* Mo native oxide, modeled as a-MoO3 with 4.1 OH/nm², reaction Ru(acac)2(CO)2 → Ru(acac)2(CO)* + CO (Ru(acac)2(CO)2 = bis(acetylacetonato)dicarbonylruthenium), 1.46 nm² cell, gas at 10 Pa: transition-state theory on r2SCAN+rVV10 (remark: this method missed its lab check on sticking probabilities; an upper limit; from a constrained structure, not a true saddle; its electronic state is in doubt; one patch of a glass that a learned potential made; with estimated vibrations) log10 of the net rate per site in s⁻¹, ignoring competing reactions (150 °C) -14.1, log10 of the net rate per site in s⁻¹, ignoring competing reactions (250 °C) -12.3, log10 of the net rate per site in s⁻¹, ignoring competing reactions (350 °C) -11.0, log10 of the net rate per site in s⁻¹, ignoring competing reactions (450 °C) -10.1
* amorphous SiO2 with 4.1 OH per nm², reaction O-[C3H9Si]* + WCl5 → O-WCl4* + [C3H9Si]Cl at a full inhibitor layer of (dimethylamino)trimethylsilane (bound by SiMe3(NMe2) + H* → SiC3H9* + C2H7N; 2.8 per nm²), less one molecule per cell,, 1.45 nm² cell, gas at 10 Pa: transition-state theory on r2SCAN+rVV10 (remark: not checked against measurements; an unconfirmed saddle; one patch of a glass that a learned potential made; the slab has a lower form; with estimated vibrations) log10 of the net rate per site in s⁻¹, ignoring competing reactions (250 °C) -9.8, log10 of the net rate per site in s⁻¹, ignoring competing reactions (400 °C) -7.7, log10 of the net rate per site in s⁻¹, ignoring competing reactions (550 °C) -6.3
* bare Ru(0001) slab, reaction Mo(PhEt)2 → C16H19Mo* + H* (by C-H scission; Mo(PhEt)2 = bis(ethylbenzene)molybdenum), 1.01 nm² cell, gas at 10 Pa: transition-state theory on rev-vdW-DF2//r2SCAN+rVV10 (remark: this method missed its lab check on sticking probabilities; a structure isn't fully relaxed; crowded by its periodic images; the adsorbed molecule has a nearly broken bond) log10 of the net rate per site in s⁻¹, ignoring competing reactions (150 °C) 4.2, log10 of the net rate per site in s⁻¹, ignoring competing reactions (250 °C) 4.1, log10 of the net rate per site in s⁻¹, ignoring competing reactions (350 °C) 4.1, log10 of the net rate per site in s⁻¹, ignoring competing reactions (450 °C) 4.0
* β-Si3N4(0001) surface terminated with 6.0 OH nm⁻² and 6.0 NH nm⁻², reaction O-H* + HfCl4 → O-HfCl3* + HCl at a full inhibitor layer of bis(dimethylamino)dimethylsilane (bound by SiMe2(NMe2)2 + H* → SiC4H12N* + C2H7N; 2.0 per nm²), less one molecule per cell,, 1.50 nm² cell, gas at 10 Pa: transition-state theory on rev-vdW-DF2//r2SCAN+rVV10 (remark: not checked against measurements; from a constrained structure, not a true saddle; the slab has a lower form; with estimated vibrations) log10 of the net rate per site in s⁻¹, ignoring competing reactions (150 °C) -3.8, log10 of the net rate per site in s⁻¹, ignoring competing reactions (250 °C) -1.0, log10 of the net rate per site in s⁻¹, ignoring competing reactions (350 °C) -0.9
* bare Mo(110), reaction Hf(NMe2)4 → Hf(NMe2)3* + NMe2* (Hf(NMe2)4 = tetrakis(dimethylamido)hafnium) at a full inhibitor layer of butanal (bound by butanal → C4H7O* + ½ H2; 5.9 per nm²), 1.54 nm² cell, gas at 10 Pa: transition-state theory on optB88-vdW//r2SCAN+rVV10 (remark: not checked against measurements; from a constrained structure, not a true saddle; the final products' energy is unknown; with estimated vibrations) log10 of the net rate per site in s⁻¹, ignoring competing reactions (150 °C) -66.7, log10 of the net rate per site in s⁻¹, ignoring competing reactions (250 °C) -55.2, log10 of the net rate per site in s⁻¹, ignoring competing reactions (350 °C) -47.3
* bare Cu(111) slab, reaction C2H5S* → C2H5* + S* at a full inhibitor layer of ethanethiol (bound by EtSH → C2H5S* + ½ H2; 6.1 per nm²), 1.48 nm² cell: transition-state theory on rev-vdW-DF2//r2SCAN+rVV10 (remark: r2SCAN+rVV10 missed its lab check on layers' densities and losses; a higher saddle may lie on the way; a surface atom is also pulled from its site; the product can fall back, so it assumes a further step that takes 1 s; the products may lie far above their lowest places) log10 of the net rate per site in s⁻¹, ignoring competing reactions (150 °C) -6.9, log10 of the net rate per site in s⁻¹, ignoring competing reactions (250 °C) -5.6, log10 of the net rate per site in s⁻¹, ignoring competing reactions (350 °C) -4.7, log10 of the net rate per site in s⁻¹, ignoring competing reactions (450 °C) -4.0
* bare W(110), reaction Hf(NEtMe)4 → Hf(NEtMe)3* + NEtMe* (Hf(NEtMe)4 = tetrakis(ethylmethylamido)hafnium) at a full inhibitor layer of acetic acid (bound by AcOH → C2H3O2* + ½ H2; 7.4 per nm²), less one molecule per cell,, 1.48 nm² cell, gas at 10 Pa: transition-state theory on rev-vdW-DF2//r2SCAN+rVV10 (remark: not checked against measurements; from a constrained structure, not a true saddle; the final products' energy is unknown; the inhibitors move aside, over an unknown barrier; with estimated vibrations) log10 of the net rate per site in s⁻¹, ignoring competing reactions (150 °C) -63.7, log10 of the net rate per site in s⁻¹, ignoring competing reactions (250 °C) -52.9, log10 of the net rate per site in s⁻¹, ignoring competing reactions (350 °C) -45.5
* amorphous TiO2 with 4.1 OH per 100 Å² of surface, reaction O-H* + Mo(NMe2)4 → O-Mo(NMe2)3* + HNMe2 (Mo(NMe2)4 = tetrakis(dimethylamido)molybdenum), 1.46 nm² cell, gas at 10 Pa: transition-state theory on rev-vdW-DF2//r2SCAN+rVV10 (remark: this method missed its lab check on sticking probabilities; a lower path may exist; an electron probably moves on adsorption; one patch of a glass that a learned potential made) log10 of the net rate per site in s⁻¹, ignoring competing reactions (150 °C) 4.2, log10 of the net rate per site in s⁻¹, ignoring competing reactions (250 °C) 4.1, log10 of the net rate per site in s⁻¹, ignoring competing reactions (350 °C) 4.1, log10 of the net rate per site in s⁻¹, ignoring competing reactions (450 °C) 3.9
* bare TiN(100), reaction MoO2Cl2 → MoO2Cl* + Cl* at a full inhibitor layer of aniline (bound by aniline → C6H6N* + ½ H2; 4.5 per nm²), less one molecule per cell,, 1.78 nm² cell, gas at 10 Pa: transition-state theory on rev-vdW-DF2//r2SCAN+rVV10 (remark: not checked against measurements; the product can fall back, so it assumes a further step that takes 1 s; with estimated vibrations) log10 of the net rate per site in s⁻¹, ignoring competing reactions (250 °C) -6.4, log10 of the net rate per site in s⁻¹, ignoring competing reactions (400 °C) -4.8, log10 of the net rate per site in s⁻¹, ignoring competing reactions (550 °C) -3.7
* amorphous Al2O3 with 7.2 OH per nm², reaction O-H* + SiMe3Cl → O-SiMe3* + HCl (SiMe3Cl = chlorotrimethylsilane), 1.11 nm² cell, gas at 10 Pa: transition-state theory on optB88-vdW//r2SCAN+rVV10 (remark: r2SCAN+rVV10 missed its lab check on sticking probabilities; a lower path may exist; one patch of a glass that a learned potential made; other bonds change too; the slab has a lower form) log10 of the net rate per site in s⁻¹, ignoring competing reactions (150 °C) 1.5, log10 of the net rate per site in s⁻¹, ignoring competing reactions (250 °C) 0.9, log10 of the net rate per site in s⁻¹, ignoring competing reactions (350 °C) 0.6, log10 of the net rate per site in s⁻¹, ignoring competing reactions (450 °C) 0.3
* Cl-terminated Si0.5Ge0.5(100)-(2×1) (one Cl per dimer atom), reaction SiHCl3 → SiHCl2* + Cl* (opening one of the surface's Si-Ge bonds), 1.22 nm² cell, gas at 10 Pa: transition-state theory on r2SCAN+rVV10 (remark: this method missed its lab check on sticking probabilities; a lower path may exist; one random arrangement of the alloy; the product can fall back, so it assumes a further step that takes 1 s; with estimated vibrations) log10 of the net rate per site in s⁻¹, ignoring competing reactions (150 °C) -30.5, log10 of the net rate per site in s⁻¹, ignoring competing reactions (250 °C) -26.4, log10 of the net rate per site in s⁻¹, ignoring competing reactions (350 °C) -24.3, log10 of the net rate per site in s⁻¹, ignoring competing reactions (450 °C) -22.8
* amorphous HfO2 with 6.7 OH per nm², reaction HfCl4 → HfCl3* + Cl* at a full inhibitor layer of 2,2,6,6-tetramethyl-3,5-heptanedione (enol) (bound by Hthd + OH* → C11H19O2* + H2O; 1.7 per nm²), 1.19 nm² cell, gas at 10 Pa: transition-state theory on HSE06-D3(BJ)//r2SCAN+rVV10 (remark: not checked against measurements; from a constrained structure, not a true saddle; in the adsorbed product the ligand only bridges to the surface; one patch of a glass that a learned potential made; the product can fall back, so it assumes a further step that takes 1 s; the top may be a constrained point on the way into the layer; with estimated vibrations) log10 of the net rate per site in s⁻¹, ignoring competing reactions (150 °C) -9.9, log10 of the net rate per site in s⁻¹, ignoring competing reactions (250 °C) -8.2, log10 of the net rate per site in s⁻¹, ignoring competing reactions (350 °C) -7.1
* Ge(100)-(2×1), with one H on each dimer atom, reaction Ge-H* + BCl3 → Ge-BCl2* + HCl, 1.28 nm² cell, gas at 10 Pa: transition-state theory on ωB97M-V//r2SCAN+rVV10 (remark: r2SCAN+rVV10 missed its lab check on sticking probabilities; with estimated vibrations) log10 of the net rate per site in s⁻¹, ignoring competing reactions (150 °C) -15.7, log10 of the net rate per site in s⁻¹, ignoring competing reactions (250 °C) -12.6, log10 of the net rate per site in s⁻¹, ignoring competing reactions (350 °C) -10.5, log10 of the net rate per site in s⁻¹, ignoring competing reactions (450 °C) -9.0
* silicon (100) surface, 2×1 dimer reconstruction, with one hydrogen atom on each dimer atom, reaction GeH4 → GeH3* + H* (opening one of the surface's Si-Si bonds), 1.18 nm² cell, gas at 10 Pa: transition-state theory on optB88-vdW//r2SCAN+rVV10 (remark: r2SCAN+rVV10 missed its lab check on sticking probabilities) log10 of the net rate per site in s⁻¹, ignoring competing reactions (150 °C) -21.0, log10 of the net rate per site in s⁻¹, ignoring competing reactions (250 °C) -16.5, log10 of the net rate per site in s⁻¹, ignoring competing reactions (350 °C) -13.4, log10 of the net rate per site in s⁻¹, ignoring competing reactions (450 °C) -11.2
* m-ZrO2(-111) hydroxylated with 4.5 bridging OH nm⁻², reaction O-H* + Ru(EtCp)(NC4H4) → O-Ru(EtCp)* + pyrrole (Ru(EtCp)(NC4H4) = (ethylcyclopentadienyl)(pyrrolyl)ruthenium), 1.33 nm² cell, gas at 10 Pa: transition-state theory on r2SCAN+rVV10 (remark: this method missed its lab check on sticking probabilities; a higher saddle may lie on the way; a lower path may exist) log10 of the net rate per site in s⁻¹, ignoring competing reactions (150 °C) -3.6, log10 of the net rate per site in s⁻¹, ignoring competing reactions (250 °C) -0.4, log10 of the net rate per site in s⁻¹, ignoring competing reactions (350 °C) 0.0, log10 of the net rate per site in s⁻¹, ignoring competing reactions (450 °C) 0.0
* bare Co(0001) slab, reaction [C6H5N]H* + Ru(EtCp)2 → [C6H5N]Ru(EtCp)* + EtCpH (Ru(EtCp)2 = bis(ethylcyclopentadienyl)ruthenium) at a full inhibitor layer of aniline (bound by aniline → C6H6N* + ½ H2; 2.0 per nm²), less one molecule per cell,, 1.47 nm² cell, gas at 10 Pa: transition-state theory on r2SCAN+rVV10 (remark: not checked against measurements; with estimated vibrations) log10 of the net rate per site in s⁻¹, ignoring competing reactions (150 °C) -16.0, log10 of the net rate per site in s⁻¹, ignoring competing reactions (250 °C) -13.1, log10 of the net rate per site in s⁻¹, ignoring competing reactions (350 °C) -11.2
* amorphous Si2N2O surface model with NH2, OH and NH groups at respective areal densities of 1.7, 3.4 and 3.4 nm⁻², reaction OH* + aniline → NHPh* + H2O, 1.18 nm² cell, gas at 10 Pa: transition-state theory on ωB97M-V//r2SCAN+rVV10 (remark: r2SCAN+rVV10 missed its lab check on sticking probabilities; its edge-sharing tetrahedra may be unusually reactive; one patch of a glass that a learned potential made; the slab has a lower form; with estimated vibrations) log10 of the net rate per site in s⁻¹, ignoring competing reactions (150 °C) -12.2, log10 of the net rate per site in s⁻¹, ignoring competing reactions (250 °C) -10.1, log10 of the net rate per site in s⁻¹, ignoring competing reactions (350 °C) -8.6, log10 of the net rate per site in s⁻¹, ignoring competing reactions (450 °C) -7.5
* bare Pt(111) slab, reaction Ru(tmm)(CO)3 → C7H5O3Ru* + H* (by C-H scission; Ru(tmm)(CO)3 = tricarbonyl(trimethylenemethane)ruthenium) at a full inhibitor layer of butanethiol (bound by BuSH → C4H9S* + ½ H2; 5.4 per nm²), less one molecule per cell,, 1.67 nm² cell, gas at 10 Pa: transition-state theory on optB88-vdW//r2SCAN+rVV10 (remark: not checked against measurements; an unconfirmed saddle; assumes that the H is carried off; with estimated vibrations) log10 of the net rate per site in s⁻¹, ignoring competing reactions (150 °C) -8.7, log10 of the net rate per site in s⁻¹, ignoring competing reactions (250 °C) -7.4, log10 of the net rate per site in s⁻¹, ignoring competing reactions (350 °C) -6.5
* amorphous Ta2O5 with 4.7 OH per 100 Å² of surface, reaction MoCl5 → MoCl4* + Cl* at a full inhibitor layer of acetic acid (bound by AcOH + OH* → C2H3O2* + H2O; 3.9 per nm²), 1.27 nm² cell, gas at 10 Pa: transition-state theory on optB88-vdW//r2SCAN+rVV10 (remark: not checked against measurements; a lower path may exist; from a constrained structure, not a true saddle; one patch of a glass that a learned potential made; the product can fall back, so it assumes a further step that takes 1 s; the reference layer relaxed to a lower form; the slab has a lower form; the top may be a constrained point on the way into the layer; with estimated vibrations) log10 of the net rate per site in s⁻¹, ignoring competing reactions (250 °C) -5.8, log10 of the net rate per site in s⁻¹, ignoring competing reactions (400 °C) -7.0, log10 of the net rate per site in s⁻¹, ignoring competing reactions (550 °C) -8.1
* clean C54-TiSi2(001), reaction [CH3O]* + Ru(tmm)(CO)3 → [CH3O]Ru(tmm)(CO)2* + CO (Ru(tmm)(CO)3 = tricarbonyl(trimethylenemethane)ruthenium) at a full inhibitor layer of trimethoxy(propyl)silane (bound by Si(nPr)(OMe)3 → SiC5H13O2* + CH3O*; 1.3 per nm²), 1.57 nm² cell, gas at 10 Pa: transition-state theory on optB88-vdW//r2SCAN+rVV10 (remark: not checked against measurements; a higher saddle may lie on the way; a spectator ligand has slipped on or left its metal; an unconfirmed saddle; other bonds change too; the by-product is still bonded; the separated products may be too high; the slab has a lower form; with estimated vibrations) log10 of the net rate per site in s⁻¹, ignoring competing reactions (150 °C) -11.4, log10 of the net rate per site in s⁻¹, ignoring competing reactions (250 °C) -9.2, log10 of the net rate per site in s⁻¹, ignoring competing reactions (350 °C) -7.6